DFT results

[DFT (r2SCAN)] α-quartz SiO2 (space group P3221, #154), S–Al complex (SO–AlSi), charge +3, atom: O with 1 Si at 1.77 Å, 1 S at 1.78 Å and 1 Al at 1.85 Å, 1.5 Å from the defect: Bader charge of O (ground state) = -1.38 e, change in the Bader charge of O (from the perfect crystal) = 0.24 e